Simulation summary

bare (100) face of W, one impact of a neutral 8 eV He atom, incident along the normal, on a line that passes 1.27 Å from W at the top and 1.01 Å from W 1.5 Å below the top, slab at 0 K; r²SCAN molecular dynamics (remark: not checked against measurements; one trajectory, not a mean); angle of emergence of the backscattered He from the normal: 40 deg; scattering angle of reflected He relative to the incident direction: 140 deg